First-principles data

Q: What does r2SCAN meta-GGA give for ordered Sc1.5Al0.5N [P63/mmc, hexagonal]?
A: The net magnetic moment is 0.00 μB per atom.

Task: estimate the r2SCAN meta-GGA result for the (010) surface of Ta2Sr5O10 [P21, monoclinic].
Answer: surface energy 0.80 J/m²